Calculated properties

Compound, Space group, Theory, Width of the hyperbolic energy window [eV], CIELAB chroma C*_ab, L*, a* value, CIELAB b*, Lowest principal plasma energy [eV]
Na6Li2Hg, I4/mmm, r2SCAN, 0.00, 1, 96, 0.00, 1, 5.11